First-principles data

BeZn3Te4 (space group P-43m); r2SCAN; heat of formation: -0.54 eV atom⁻¹
Y$_2$ScAlN$_4$ (space group I$\bar{4}$, No. 82); rSCAN (remark: doubtful: it includes the strain energy of another functional's geometry); heat of formation: -1.65 eV atom⁻¹
2H-InAs; r2SCAN; heat of formation: -0.38 eV atom⁻¹; vs experiment: InAs (F-43m): formation enthalpy = -58.6 kJ/mol (298 K)
MgRuO$_4$ (space group P2/c, No. 13); PBEsol; heat of formation: -1.52 eV atom⁻¹
RuNi$_2$Ga$_3$ (space group P4/mmm, No. 123); HSE06 (remark: doubtful: it includes the strain energy of another functional's geometry); heat of formation: -0.48 eV atom⁻¹
Al5CuPtSr (space group Imm2); r2SCAN; heat of formation: -0.61 eV atom⁻¹
La$_3$IrPt$_2$ (space group C2/m, No. 12); PBEsol; heat of formation: -0.94 eV atom⁻¹
Ti$_2$MnIn (space group P4/mmm, No. 123); r2SCAN; heat of formation: -0.21 eV atom⁻¹
Au$_3$Al$_3$SeS$_5$ (space group Cm, No. 8); PBEsol; heat of formation: -0.70 eV atom⁻¹
Mg$_4$CoRh$_3$Si$_2$ (space group Amm2, No. 38); OFR2 (remark: doubtful: it includes the strain energy of another functional's geometry); heat of formation: -0.51 eV atom⁻¹
Cd$_2$ZnHg$_3$S$_3$Se$_3$ (space group Cm, No. 8); PBEsol; heat of formation: -0.39 eV atom⁻¹
Bi$_2$S$_3$O$_{12}$ (space group C2/c, No. 15); r2SCAN; heat of formation: -1.48 eV atom⁻¹; vs experiment: Bi2S3O12 (phase not stated): formation enthalpy = -607.1 kcal/mol (298 K)
Co$_2$WSi$_2$ (space group I4/mmm, No. 139); r2SCAN+rVV10; heat of formation: -0.08 eV atom⁻¹
GeC7 (space group Cm); AM05 (remark: doubtful: it includes the strain energy of another functional's geometry); heat of formation: 0.68 eV atom⁻¹
Mg$_4$Ag$_4$Bi$_3$Sb (space group I4mm, No. 107); OFR2 (remark: doubtful: it includes the strain energy of another functional's geometry); heat of formation: -0.13 eV atom⁻¹
BaIr$_2$In$_5$ (space group Immm, No. 71); LDA (remark: doubtful: it includes the strain energy of another functional's geometry); heat of formation: -0.28 eV atom⁻¹